{"compound": "Pd₈Co₃", "space_group": "C2/m", "method": "SOGGA", "net magnetic moment μ [μB per atom]": 0.8}
{"compound": "Fe4CoSn2", "space_group": "R-3m", "system": "at 6 GPa", "method": "DFT-r2SCAN", "net magnetic moment μ [μB per atom]": 1.6}